Calculated properties

According to Boltzmann transport at a constant relaxation time (r2SCAN's bands fitted to HSE06's, with spin-orbit coupling), InTe (P63/mmc) (temperature: 600, bands: hse06, doping: 19) has a Seebeck coefficient with 10¹⁹ holes per cm³ at 600 K from the bands alone of 262 μV/K, a conductivity mass with 10¹⁹ holes per cm³ at 600 K of 0.28 mₑ, a complexity factor with 10¹⁹ holes per cm³ at 600 K of 1.6, a peak power factor with holes at 600 K for 10 fs of 9.2 μW/(cm K²), a peak power factor with holes at 600 K for 10 fs along the best axis of 18.5 μW/(cm K²) and a ratio of the best axis's peak power factor with holes at 600 K to the worst axis's at that doping of 4.2.

According to Boltzmann transport at a constant relaxation time (r2SCAN's bands fitted to HSE06's, with spin-orbit coupling), SbSiTe3 (R-3) (temperature: 600, bands: hse06, doping: 19) has a Seebeck coefficient with 10¹⁹ holes per cm³ at 600 K from the bands alone of 367 μV/K, a conductivity mass with 10¹⁹ holes per cm³ at 600 K of 0.54 mₑ, a complexity factor with 10¹⁹ holes per cm³ at 600 K of 2.0, a peak power factor with holes at 600 K for 10 fs of 19.2 μW/(cm K²), a peak power factor with holes at 600 K for 10 fs along the best axis of 21.7 μW/(cm K²) and a ratio of the best axis's peak power factor with holes at 600 K to the worst axis's at that doping of 1.5.

According to Boltzmann transport at a constant relaxation time (r2SCAN's bands fitted to HSE06's, with spin-orbit coupling), kesterite ZnCu2SiTe4 (temperature: 600, bands: hse06, doping: 19) has a Seebeck coefficient with 10¹⁹ holes per cm³ at 600 K from the bands alone of 347 μV/K, a conductivity mass with 10¹⁹ holes per cm³ at 600 K of 0.49 mₑ, a complexity factor with 10¹⁹ holes per cm³ at 600 K of 1.8, a peak power factor with holes at 600 K for 10 fs of 17.1 μW/(cm K²), a peak power factor with holes at 600 K for 10 fs along the best axis of 17.3 μW/(cm K²) and a ratio of the best axis's peak power factor with holes at 600 K to the worst axis's at that doping of 1.0.

According to Boltzmann transport at a constant relaxation time (r2SCAN's bands fitted to HSE06's, with spin-orbit coupling), SnGa4Sb2Se (I-4) (temperature: 600, bands: hse06, doping: 19) has a Seebeck coefficient with 10¹⁹ holes per cm³ at 600 K from the bands alone of 307 μV/K, a conductivity mass with 10¹⁹ holes per cm³ at 600 K of 0.39 mₑ, a complexity factor with 10¹⁹ holes per cm³ at 600 K of 1.6, a peak power factor with holes at 600 K for 10 fs of 21.2 μW/(cm K²), a peak power factor with holes at 600 K for 10 fs along the best axis of 23.1 μW/(cm K²) and a ratio of the best axis's peak power factor with holes at 600 K to the worst axis's at that doping of 1.3.

According to Boltzmann transport at a constant relaxation time (r2SCAN's bands fitted to HSE06's, with spin-orbit coupling), Sr3P4 (Fdd2) (temperature: 600, bands: hse06, doping: 19) has a Seebeck coefficient with 10¹⁹ holes per cm³ at 600 K from the bands alone of 539 μV/K, a conductivity mass with 10¹⁹ holes per cm³ at 600 K of 2.09 mₑ, a complexity factor with 10¹⁹ holes per cm³ at 600 K of 2.0, a peak power factor with holes at 600 K for 10 fs of 26.5 μW/(cm K²), a peak power factor with holes at 600 K for 10 fs along the best axis of 36.9 μW/(cm K²) and a ratio of the best axis's peak power factor with holes at 600 K to the worst axis's at that doping of 2.0.

At the Boltzmann transport at a constant relaxation time (r2SCAN's bands fitted to HSE06's, with spin-orbit coupling) level, Mg2Ge2As3P (C2) (temperature: 600, bands: hse06, doping: 19) shows a Seebeck coefficient with 10¹⁹ holes per cm³ at 600 K from the bands alone of 359 μV/K, a conductivity mass with 10¹⁹ holes per cm³ at 600 K of 0.54 mₑ, a complexity factor with 10¹⁹ holes per cm³ at 600 K of 1.8, a peak power factor with holes at 600 K for 10 fs of 29.1 μW/(cm K²), a peak power factor with holes at 600 K for 10 fs along the best axis of 35.3 μW/(cm K²) and a ratio of the best axis's peak power factor with holes at 600 K to the worst axis's at that doping of 1.4.

According to Boltzmann transport at a constant relaxation time (r2SCAN's bands fitted to HSE06's, with spin-orbit coupling), InScSe2 (R-3m) (temperature: 600, bands: hse06, doping: 19) has a Seebeck coefficient with 10¹⁹ holes per cm³ at 600 K from the bands alone of 212 μV/K, a conductivity mass with 10¹⁹ holes per cm³ at 600 K of 0.22 mₑ, a complexity factor with 10¹⁹ holes per cm³ at 600 K of 1.2, a peak power factor with holes at 600 K for 10 fs of 6.6 μW/(cm K²), a peak power factor with holes at 600 K for 10 fs along the best axis of 12.5 μW/(cm K²) and a ratio of the best axis's peak power factor with holes at 600 K to the worst axis's at that doping of 3.4.

At the Boltzmann transport at a constant relaxation time (r2SCAN's bands fitted to HSE06's, with spin-orbit coupling) level, WNa6P4 (P63mc) (temperature: 600, bands: hse06, doping: 19) shows a Seebeck coefficient with 10¹⁹ holes per cm³ at 600 K from the bands alone of 568 μV/K, a conductivity mass with 10¹⁹ holes per cm³ at 600 K of 3.16 mₑ, a complexity factor with 10¹⁹ holes per cm³ at 600 K of 1.5, a peak power factor with holes at 600 K for 10 fs of 23.9 μW/(cm K²), a peak power factor with holes at 600 K for 10 fs along the best axis of 47.4 μW/(cm K²) and a ratio of the best axis's peak power factor with holes at 600 K to the worst axis's at that doping of 3.8.

At the Boltzmann transport at a constant relaxation time (r2SCAN's bands fitted to HSE06's, with spin-orbit coupling) level, AlCuTe2 (I-42d) (temperature: 600, bands: hse06, doping: 19) shows a Seebeck coefficient with 10¹⁹ holes per cm³ at 600 K from the bands alone of 366 μV/K, a conductivity mass with 10¹⁹ holes per cm³ at 600 K of 0.58 mₑ, a complexity factor with 10¹⁹ holes per cm³ at 600 K of 1.8, a peak power factor with holes at 600 K for 10 fs of 19.1 μW/(cm K²), a peak power factor with holes at 600 K for 10 fs along the best axis of 19.5 μW/(cm K²) and a ratio of the best axis's peak power factor with holes at 600 K to the worst axis's at that doping of 1.0.

According to Boltzmann transport at a constant relaxation time (r2SCAN's bands fitted to HSE06's, with spin-orbit coupling), Al2GeTe (I-42d) (temperature: 600, bands: hse06, doping: 19) has a Seebeck coefficient with 10¹⁹ holes per cm³ at 600 K from the bands alone of 379 μV/K, a conductivity mass with 10¹⁹ holes per cm³ at 600 K of 0.53 mₑ, a complexity factor with 10¹⁹ holes per cm³ at 600 K of 2.4, a peak power factor with holes at 600 K for 10 fs of 32.8 μW/(cm K²), a peak power factor with holes at 600 K for 10 fs along the best axis of 34.3 μW/(cm K²) and a ratio of the best axis's peak power factor with holes at 600 K to the worst axis's at that doping of 1.2.

At the Boltzmann transport at a constant relaxation time (r2SCAN's bands fitted to HSE06's, with spin-orbit coupling) level, BiS2 (C2/m) (temperature: 600, bands: hse06, doping: 19) shows a Seebeck coefficient with 10¹⁹ holes per cm³ at 600 K from the bands alone of 444 μV/K, a conductivity mass with 10¹⁹ holes per cm³ at 600 K of 0.49 mₑ, a complexity factor with 10¹⁹ holes per cm³ at 600 K of 5.8, a peak power factor with holes at 600 K for 10 fs of 47.0 μW/(cm K²), a peak power factor with holes at 600 K for 10 fs along the best axis of 72.2 μW/(cm K²) and a ratio of the best axis's peak power factor with holes at 600 K to the worst axis's at that doping of 5.0.

According to Boltzmann transport at a constant relaxation time (r2SCAN's bands fitted to HSE06's, with spin-orbit coupling), Sb2TeSe2 (R3m) (temperature: 600, bands: hse06, doping: 19) has a Seebeck coefficient with 10¹⁹ holes per cm³ at 600 K from the bands alone of 351 μV/K, a conductivity mass with 10¹⁹ holes per cm³ at 600 K of 0.29 mₑ, a complexity factor with 10¹⁹ holes per cm³ at 600 K of 4.5, a peak power factor with holes at 600 K for 10 fs of 53.2 μW/(cm K²), a peak power factor with holes at 600 K for 10 fs along the best axis of 58.0 μW/(cm K²) and a ratio of the best axis's peak power factor with holes at 600 K to the worst axis's at that doping of 1.3.